| formula | method | remark | result | observed |
|---|---|---|---|---|
| AlP (111)A/La2SiO5 (100) heterojunction | r2SCAN+rVV10 with HSE06 band edges | - | barrier height for holes going from AlP to La2SiO5 2.96 eV; barrier height for electrons going from La2SiO5 to AlP -1.01 eV | - |
| I-42d CdSnP2(100) on P-4m2 AlGaAs2(001) [zincblende (100)], fit 4 | r2SCAN+rVV10 | not checked against measurements | barrier height for holes going from CdSnP2 to AlGaAs2 -0.11 eV; barrier height for electrons going from AlGaAs2 to CdSnP2 -0.65 eV | - |
| LaRhO3 (110)/hexagonal MoS2 (0001) heterojunction | r2SCAN+rVV10 with HSE06 band edges | - | barrier height for holes going from LaRhO3 to MoS2 0.02 eV; barrier height for electrons going from MoS2 to LaRhO3 0.72 eV | - |
| TiS3 (10-1)/Ba3Nb2O8 (01-12) heterojunction | r2SCAN+rVV10 with HSE06 band edges | - | barrier height for holes going from TiS3 to Ba3Nb2O8 1.81 eV; barrier height for electrons going from Ba3Nb2O8 to TiS3 -3.30 eV | - |
| GaAs (110)/MgSe (100) heterojunction | r2SCAN+rVV10 with HSE06 band edges | - | barrier height for holes going from GaAs to MgSe 1.32 eV; barrier height for electrons going from MgSe to GaAs 0.08 eV | - |
| MgGeAs2 (110)/AlGaAs2 (100) [zincblende (110)] heterojunction | r2SCAN+rVV10 with dielectric-dependent hybrid r2SCAN band edges | not checked against measurements | barrier height for holes going from MgGeAs2 to AlGaAs2 -0.06 eV; barrier height for electrons going from AlGaAs2 to MgGeAs2 -0.23 eV | - |
| cubic CdSe (110)/BaCu4S3 (010) heterojunction | r2SCAN+rVV10 with HSE06 band edges | - | barrier height for holes going from CdSe to BaCu4S3 -1.23 eV; barrier height for electrons going from BaCu4S3 to CdSe -0.71 eV | - |
| ZnO (10-10)/CaWO4 (101) heterojunction | r2SCAN+rVV10 with HSE06 band edges | - | barrier height for holes going from ZnO to CaWO4 1.12 eV; barrier height for electrons going from CaWO4 to ZnO -1.94 eV | - |
| SnO2 (100)/AlAs (110) heterojunction | r2SCAN+rVV10 with HSE06 band edges | - | barrier height for holes going from SnO2 to AlAs -2.93 eV; barrier height for electrons going from AlAs to SnO2 -2.06 eV | - |
| Pnma Sb2Se3(100) on F-43m BeSe(100) | r2SCAN+rVV10 with HSE06 band edges | - | barrier height for holes going from Sb2Se3 to BeSe -0.22 eV; barrier height for electrons going from BeSe to Sb2Se3 -2.22 eV | - |
| rhombohedral MoS2 (0001)/cubic GaN (111)A heterojunction | r2SCAN+rVV10 with HSE06 band edges | - | barrier height for holes going from MoS2 to GaN 2.02 eV; barrier height for electrons going from GaN to MoS2 0.42 eV | - |
| P213 RuSi(110) on F-43m BP(110) | r2SCAN+rVV10 with HSE06 band edges | - | barrier height for holes going from RuSi to BP 0.84 eV; barrier height for electrons going from BP to RuSi -0.41 eV | - |
| hexagonal MoTe2 (0001)/ZnF2 (100) heterojunction | r2SCAN+rVV10 with HSE06 band edges | - | barrier height for holes going from MoTe2 to ZnF2 4.97 eV; barrier height for electrons going from ZnF2 to MoTe2 0.03 eV | - |
| K2S (111)/Ba2PbO4 (001) heterojunction | r2SCAN+rVV10 with HSE06 band edges | - | barrier height for holes going from K2S to Ba2PbO4 0.48 eV; barrier height for electrons going from Ba2PbO4 to K2S 1.43 eV | - |
| Ga2AsP (100) [zincblende (110)]/AlGaAs2 (100) [zincblende (110)] heterojunction | r2SCAN+rVV10 | not checked against measurements | barrier height for holes going from Ga2AsP to AlGaAs2 0.06 eV; barrier height for electrons going from AlGaAs2 to Ga2AsP 0.08 eV | - |
| CaZrO3 (010)/monoclinic Al2O3 (100) heterojunction | r2SCAN+rVV10 with HSE06 band edges | - | barrier height for holes going from CaZrO3 to Al2O3 -0.17 eV; barrier height for electrons going from Al2O3 to CaZrO3 -1.17 eV | - |
| SrO2 (001)/CuCl (100) heterojunction | r2SCAN+rVV10 with HSE06 band edges | - | barrier height for holes going from SrO2 to CuCl -0.55 eV; barrier height for electrons going from CuCl to SrO2 1.79 eV | - |
| ZrS3 (001)/ZrSiO4 (110) heterojunction | r2SCAN+rVV10 with HSE06 band edges | - | barrier height for holes going from ZrS3 to ZrSiO4 2.58 eV; barrier height for electrons going from ZrSiO4 to ZrS3 -1.94 eV | - |
| I41/a CaZnF4(001) on Pnma GeSe(001) | r2SCAN+rVV10 with HSE06 band edges | - | barrier height for holes going from CaZnF4 to GeSe -5.52 eV; barrier height for electrons going from GeSe to CaZnF4 0.97 eV | - |
| Ag2SiO3 (010)/BP (110) heterojunction | r2SCAN+rVV10 with HSE06 band edges | - | barrier height for holes going from Ag2SiO3 to BP -1.01 eV; barrier height for electrons going from BP to Ag2SiO3 -0.94 eV | - |
| BaTiSi3O9 (11-20)/Ta2O5 (100) heterojunction | r2SCAN+rVV10 with HSE06 band edges | - | barrier height for holes going from BaTiSi3O9 to Ta2O5 -0.36 eV; barrier height for electrons going from Ta2O5 to BaTiSi3O9 0.02 eV | - |
| TiPtGe (110)/tetragonal BaTiO3 (100) heterojunction | r2SCAN+rVV10 with HSE06 band edges | - | barrier height for holes going from TiPtGe to BaTiO3 3.05 eV; barrier height for electrons going from BaTiO3 to TiPtGe 1.27 eV | - |
| hexagonal GaN (10-10)/SiC (111)B (F-43m) heterojunction | r2SCAN+rVV10 with HSE06 band edges | this method missed its lab check | barrier height for holes going from GaN to SiC -0.83 eV; barrier height for electrons going from SiC to GaN 0.14 eV | the interface of GaN with SiC: valence band offset = 0.48 eV (in size, (0001) face, type II, capacitance-voltage); the interface of SiC with GaN: conduction band offset = 0.62 eV (in size, on 6H-SiC, type-II) |
| BaAgP (10-10)/Th3P4 (100) heterojunction | r2SCAN+rVV10 with HSE06 band edges | - | barrier height for holes going from BaAgP to Th3P4 0.80 eV; barrier height for electrons going from Th3P4 to BaAgP 0.99 eV | - |
| I-42d AgAlTe2(101) on P63/m Sr3GaN3(10-11) | r2SCAN+rVV10 with HSE06 band edges | - | barrier height for holes going from AgAlTe2 to Sr3GaN3 -0.03 eV; barrier height for electrons going from Sr3GaN3 to AgAlTe2 0.51 eV | - |
| CsCuO (100)/K2PtS2 (001) heterojunction | r2SCAN+rVV10 with HSE06 band edges | - | barrier height for holes going from CsCuO to K2PtS2 -0.09 eV; barrier height for electrons going from K2PtS2 to CsCuO -0.31 eV | - |
| Ga2Te5 (101)/BaCu2Se2 (100) heterojunction | r2SCAN+rVV10 with HSE06 band edges | - | barrier height for holes going from Ga2Te5 to BaCu2Se2 -0.37 eV; barrier height for electrons going from BaCu2Se2 to Ga2Te5 -0.57 eV | - |
| cubic SrZrO3 (100)/cubic BN (100) heterojunction | r2SCAN+rVV10 with HSE06 band edges | - | barrier height for holes going from SrZrO3 to BN -1.40 eV; barrier height for electrons going from BN to SrZrO3 -2.35 eV | - |
| hexagonal MoS2 (0001)/ZnSe (110) heterojunction | r2SCAN+rVV10 with HSE06 band edges | - | barrier height for holes going from MoS2 to ZnSe 0.42 eV; barrier height for electrons going from ZnSe to MoS2 -0.48 eV | - |
| perovskite CaSnO3 (010)/SrWO4 (001) heterojunction | r2SCAN+rVV10 with HSE06 band edges | - | barrier height for holes going from CaSnO3 to SrWO4 1.29 eV; barrier height for electrons going from SrWO4 to CaSnO3 -0.45 eV | - |
| Cu3TaSe4 (110)/BiFeO3 (11-20) heterojunction | r2SCAN+rVV10 with HSE06 band edges | - | barrier height for holes going from Cu3TaSe4 to BiFeO3 1.44 eV; barrier height for electrons going from BiFeO3 to Cu3TaSe4 0.45 eV | - |
| MgSiAs2 (001)/Si (100) heterojunction, coincidence cell 3 | r2SCAN+rVV10 with dielectric-dependent hybrid r2SCAN band edges | this method missed its lab check | barrier height for holes going from MgSiAs2 to Si -0.65 eV; barrier height for electrons going from Si to MgSiAs2 0.22 eV | - |